r²SCAN+rVV10 run on bare (0001) face of ruthenium, reaction HfCp2Cl2 → C10H9Cl2Hf* + H* (by C-H scission; HfCp2Cl2 = dichlorobis(cyclopentadienyl)hafnium) at a full inhibitor layer of butanethiol (bound by BuSH → C4H9S* + ½ H2; 5.7 per nm²), A = 1.57 nm² per cell (remark: not checked against measurements; a surface atom is drawn up, over an unknown barrier; from a constrained structure, not a true saddle; the inhibitors move aside, over an unknown barrier) finished: transition-state level, with the zero of energy at the separated reactants = 6.39 eV, energy barrier with respect to the adsorbed state = 6.96 eV, transition-state energy difference between the inhibited and uninhibited surfaces (inhibited − uninhibited, each at its best site) = 8.49 eV
optB88-vdW//r²SCAN+rVV10 run on non-crystalline Al2O3 with 7.2 surface OH groups per square nanometer, reaction [C2H5O]* + Mo(cht)(CO)3 → [C2H5O]Mo(cht)(CO)2* + CO (Mo(cht)(CO)3 = tricarbonyl(cycloheptatriene)molybdenum) at a full inhibitor layer of ethanol (bound by EtOH + OH* → C2H5O* + H2O; 5.4 per nm²), less one molecule per cell,, A = 1.11 nm² per cell (remark: not checked against measurements; a spectator ligand has slipped on or left its metal; from a constrained structure, not a true saddle; one patch of a glass that a learned potential made; the slab has a lower form) finished: transition-state level, with the zero of energy at the separated reactants = 0.25 eV, energy barrier with respect to the adsorbed state = 1.42 eV
r²SCAN+rVV10 run on bare (110) face of molybdenum, reaction Mo(C6H6)2 → C12H11Mo* + H* (by C-H scission) at a full inhibitor layer of (dimethylamino)trimethylsilane (bound by SiMe3(NMe2) → SiC5H14N* + ½ H2; 2.0 per nm²), less one molecule per cell,, A = 1.54 nm² per cell (remark: not checked against measurements; a structure isn't fully relaxed) finished: transition-state level, with the zero of energy at the separated reactants = -2.97 eV, transition-state energy difference between the inhibited and uninhibited surfaces (inhibited − uninhibited, each at its best site) = 0.38 eV, reaction energy to the adsorbed products, relative to the separated reactants = -3.64 eV
r²SCAN+rVV10 run on a-Si3N4 slab terminated by NH2 (4.3 nm⁻²) and NH (4.3 nm⁻²), reaction N-H* + Ru(EtCp)(dmpd) → N-Ru(dmpd)* + EtCpH (Ru(EtCp)(dmpd) = (2,4-dimethylpentadienyl)(ethylcyclopentadienyl)ruthenium) at a full inhibitor layer of acetic acid (bound by AcOH + NH2* → C2H3O2* + NH3; 4.3 per nm²), less one molecule per cell,, A = 1.16 nm² per cell (remark: not checked against measurements; a spectator ligand has slipped on or left its metal; its edge-sharing tetrahedra may be unusually reactive; one patch of a glass that a learned potential made; the slab has a lower form) finished: transition-state level, with the zero of energy at the separated reactants = 2.08 eV, energy barrier with respect to the adsorbed state = 3.09 eV, transition-state energy difference between the inhibited and uninhibited surfaces (inhibited − uninhibited, each at its best site) = 0.98 eV, reaction energy to the adsorbed products, relative to the separated reactants = 1.60 eV
optB88-vdW//r²SCAN+rVV10 run on bare (110) face of tungsten, reaction HfCp2Me2 → Hf(C5H5)2Me* + Me* (HfCp2Me2 = bis(cyclopentadienyl)dimethylhafnium) at a full inhibitor layer of acetic acid (bound by AcOH → C2H3O2* + ½ H2; 7.4 per nm²), A = 1.48 nm² per cell (remark: not checked against measurements; from a constrained structure, not a true saddle) finished: transition-state level, with the zero of energy at the separated reactants = 6.52 eV, energy barrier with respect to the adsorbed state = 7.15 eV, transition-state energy difference between the inhibited and uninhibited surfaces (inhibited − uninhibited, each at its best site) = 8.08 eV
ωB97M-V//r²SCAN+rVV10 run on non-crystalline SiO2 with 4.1 surface OH groups per square nanometer, reaction O-H* + HfCp(OMe)3 → O-Hf(C5H5)(OMe)2* + MeOH (HfCp(OMe)3 = (cyclopentadienyl)trimethoxohafnium) at a full inhibitor layer of acetic acid (bound by AcOH + OH* → C2H3O2* + H2O; 3.4 per nm²), less one molecule per cell,, A = 1.45 nm² per cell (remark: not checked against measurements; one patch of a glass that a learned potential made; the slab has a lower form) finished: transition-state level, with the zero of energy at the separated reactants = -0.64 eV, energy barrier with respect to the adsorbed state = 0.65 eV, transition-state energy difference between the inhibited and uninhibited surfaces (inhibited − uninhibited, each at its best site) = 0.44 eV, reaction energy to the adsorbed products, relative to the separated reactants = -1.40 eV, reaction energy including product desorption, relative to the separated reactants = -0.79 eV
rev-vdW-DF2//r²SCAN+rVV10 run on bare Cu(111), reaction [C6H4S]H* + RuO4 → [C6H4S]ORuO2(OH)* at a full inhibitor layer of benzenethiol (bound by PhSH → C6H5S* + ½ H2; 5.4 per nm²), 1.48 nm² cell (remark: not checked against measurements) finished: transition-state level, with the zero of energy at the separated reactants = 0.10 eV, reaction energy to the adsorbed products, relative to the separated reactants = -1.39 eV
optB88-vdW//r²SCAN+rVV10 run on non-crystalline HfO2 with 6.7 surface OH groups per square nanometer, reaction Hf(NMe2)4 → HfC8H24N4(H)* (in which the surface's O-H bond parts, with what it took from the surface in brackets; Hf(NMe2)4 = tetrakis(dimethylamido)hafnium) at a full inhibitor layer of 2,2,6,6-tetramethyl-3,5-heptanedione (enol) (bound by Hthd + OH* → C11H19O2* + H2O; 1.7 per nm²), A = 1.19 nm² per cell (remark: not checked against measurements; one patch of a glass that a learned potential made) finished: transition-state level, with the zero of energy at the separated reactants = 0.73 eV, energy barrier with respect to the adsorbed state = 1.65 eV, transition-state energy difference between the inhibited and uninhibited surfaces (inhibited − uninhibited, each at its best site) = 3.01 eV, reaction energy to the adsorbed products, relative to the separated reactants = -0.85 eV